Computed values

yttrium hafnium nitride YHf3N5 (Cmcm, #63)
functional: DFT-r2SCAN
mass density: 10.20 g/cm³
energy above the lowest-energy combination of other phases: 101 meV atom⁻¹
cohesive energy: 7.05 eV atom⁻¹

yttrium zinc germanide YZn4Ge2 (P-3m1, #164)
functional: DFT-r2SCAN
mass density: 6.04 g/cm³
energy above the lowest-energy combination of other phases: 56 meV atom⁻¹
cohesive energy: 2.84 eV atom⁻¹
DOS at E_F: 0.18 per eV per atom

TaFeAl2 intermetallic (P-1, #2)
functional: DFT-r2SCAN
mass density: 8.32 g/cm³
energy above the lowest-energy combination of other phases: 101 meV atom⁻¹
cohesive energy: 5.19 eV atom⁻¹
DOS at E_F: 0.39 per eV per atom

tin vanadium fluoride SnVF4 (Pc, #7)
functional: r2SCAN+U+rVV10
mass density: 4.71 g/cm³
energy above the lowest-energy combination of other phases: 37 meV atom⁻¹
DOS at E_F: 0.09 per eV per atom

MgCoAlGeO6 (R-3)
functional: DFT-r2SCAN
mass density: 5.17 g/cm³
energy above the lowest-energy combination of other phases: 77 meV atom⁻¹
cohesive energy: 5.35 eV atom⁻¹

NbFe2Rh3 (P4/mmm)
functional: DFT-r2SCAN
mass density: 10.42 g/cm³
energy above the lowest-energy combination of other phases: 26 meV atom⁻¹
cohesive energy: 5.71 eV atom⁻¹
DOS at E_F: 0.57 per eV per atom

Mn2RhPd2 (Cmmm)
functional: DFT-r2SCAN
mass density: 9.81 g/cm³
energy above the lowest-energy combination of other phases: 153 meV atom⁻¹
cohesive energy: 4.32 eV atom⁻¹
DOS at E_F: 0.44 per eV per atom

magnesium vanadium oxide MgV2O5 (Cmcm, #63)
functional: DFT-r2SCAN
mass density: 3.40 g/cm³
energy above the lowest-energy combination of other phases: 32 meV atom⁻¹
cohesive energy: 5.89 eV atom⁻¹

chromium iridium oxide CrIr2O7 (Cmmm, #65)
functional: r2SCAN+rVV10
mass density: 8.30 g/cm³
energy above the lowest-energy combination of other phases: 36 meV atom⁻¹
cohesive energy: 5.14 eV atom⁻¹
DOS at E_F: 0.29 per eV per atom

Sr2Ga2TiTa2O10 (Imm2)
functional: DFT-r2SCAN
mass density: 5.91 g/cm³
cohesive energy: 6.22 eV atom⁻¹

Sc2ZnAl3 intermetallic (Fmmm, #69)
functional: DFT-r2SCAN
mass density: 3.64 g/cm³
energy above the lowest-energy combination of other phases: 16 meV atom⁻¹
cohesive energy: 3.88 eV atom⁻¹
DOS at E_F: 0.43 per eV per atom

terbium titanium tantalum nitride TbTiTaN4 (Pbca, #61)
functional: DFT-r2SCAN
mass density: 9.15 g/cm³
energy above the lowest-energy combination of other phases: -4 meV atom⁻¹

zirconium molybdenum oxide ZrMo2O5 (P1, #1)
functional: DFT-r2SCAN
mass density: 6.35 g/cm³
energy above the lowest-energy combination of other phases: 105 meV atom⁻¹
cohesive energy: 6.38 eV atom⁻¹
DOS at E_F: 0.13 per eV per atom

SnMo3SiN5 (P-3)
functional: r2SCAN+rVV10
mass density: 7.14 g/cm³
energy above the lowest-energy combination of other phases: 78 meV atom⁻¹
cohesive energy: 5.72 eV atom⁻¹
DOS at E_F: 0.23 per eV per atom

CuCoCr2Te6 (P3m1)
functional: r2SCAN+rVV10
mass density: 6.71 g/cm³
energy above the lowest-energy combination of other phases: 30 meV atom⁻¹
cohesive energy: 3.47 eV atom⁻¹
DOS at E_F: 0.36 per eV per atom

yttrium indium nitride YIn3N4 (P-3m1, #164)
functional: DFT-r2SCAN
mass density: 6.57 g/cm³
energy above the lowest-energy combination of other phases: 60 meV atom⁻¹
cohesive energy: 4.31 eV atom⁻¹
DOS at E_F: 0.17 per eV per atom

manganese iron antimonide Mn4Fe3Sb3 (Amm2, #38)
functional: r2SCAN+rVV10
mass density: 7.37 g/cm³
energy above the lowest-energy combination of other phases: 73 meV atom⁻¹
cohesive energy: 3.78 eV atom⁻¹
DOS at E_F: 0.51 per eV per atom

SrCaAgF5 (P4/nmm)
functional: DFT-r2SCAN
mass density: 4.75 g/cm³
energy above the lowest-energy combination of other phases: 25 meV atom⁻¹
cohesive energy: 4.84 eV atom⁻¹

Zn2NiO4 (P4122)
functional: r2SCAN+U
mass density: 6.01 g/cm³

barium tantalum molybdenum oxide Ba2TaMoO6 (Fm-3m, #225)
functional: DFT-r2SCAN
mass density: 7.80 g/cm³
cohesive energy: 6.46 eV atom⁻¹

MnSbO4 (I41md)
functional: r2SCAN+U
mass density: 6.08 g/cm³
DOS at E_F: 0.024 per eV per atom

Co3Rh intermetallic (Fm-3m, #225)
functional: DFT-r2SCAN
mass density: 9.65 g/cm³
energy above the lowest-energy combination of other phases: 41 meV atom⁻¹
cohesive energy: 4.88 eV atom⁻¹
DOS at E_F: 0.95 per eV per atom

nickel ruthenium chloride NiRuCl6 (P-31c, #163)
functional: r2SCAN+U+rVV10
mass density: 3.49 g/cm³
energy above the lowest-energy combination of other phases: 1 meV atom⁻¹

magnesium cobalt germanide Mg3Co4Ge3 (P4/mmm, #123)
functional: DFT-r2SCAN
mass density: 5.60 g/cm³
energy above the lowest-energy combination of other phases: 198 meV atom⁻¹
cohesive energy: 3.56 eV atom⁻¹
DOS at E_F: 0.33 per eV per atom

copper osmium oxide CuOsO3 (I4_122, #98)
functional: r2SCAN+U
mass density: 7.80 g/cm³
energy above the lowest-energy combination of other phases: 196 meV atom⁻¹
DOS at E_F: 0.05 per eV per atom

Cs2AgAu intermetallic (I4_1/amd, #141)
functional: DFT-r2SCAN
mass density: 4.63 g/cm³
cohesive energy: 1.98 eV atom⁻¹

Fe2MnAl (Amm2)
functional: DFT-r2SCAN
mass density: 6.37 g/cm³
energy above the lowest-energy combination of other phases: 36 meV atom⁻¹
cohesive energy: 4.19 eV atom⁻¹
DOS at E_F: 0.44 per eV per atom

platinum iridium bromide PtIrBr7 (P-1, #2)
functional: r2SCAN+rVV10
mass density: 6.56 g/cm³
energy above the lowest-energy combination of other phases: 46 meV atom⁻¹
cohesive energy: 2.98 eV atom⁻¹

As2SeY2Zn (P3m1, #156)
functional: r2SCAN+rVV10
mass density: 5.48 g/cm³
energy above the lowest-energy combination of other phases: 5 meV atom⁻¹
cohesive energy: 4.69 eV atom⁻¹
DOS at E_F: 0.05 per eV per atom

copper magnesium oxide CuMg9O10 (C2/m, #12)
functional: r2SCAN+U
mass density: 3.94 g/cm³
energy above the lowest-energy combination of other phases: 21 meV atom⁻¹

Bi2O2Se (bismuth oxyselenide) (I4/mmm, #139)
functional: DFT-r2SCAN
mass density: 9.43 g/cm³
energy above the lowest-energy combination of other phases: -49 meV atom⁻¹
cohesive energy: 3.60 eV atom⁻¹

AuPSe4 (P-1)
functional: rev-vdW-DF2
mass density: 5.32 g/cm³
energy above the lowest-energy combination of other phases: 36 meV atom⁻¹